DFT results

r²SCAN molecular dynamics run on uncovered W(100) substrate, one impact of a neutral 15 eV He atom, normal incidence, impact parameters 0.81 Å to top-layer W and 1.67 Å to W at depth 1.5 Å, slab at 0 K, depth measured from the topmost host atom, positive inward (remark: one trajectory, not a mean) finished: projectile kinetic energy at 14.1 fs = 11.73 eV, projectile kinetic energy at 16.8 fs = 11.78 eV, projectile kinetic energy at 22.5 fs = 8.41 eV, projectile kinetic energy at 28.5 fs = 13.15 eV, projectile kinetic energy at 31.1 fs = 13.71 eV, projectile kinetic energy at 36.1 fs = 14.07 eV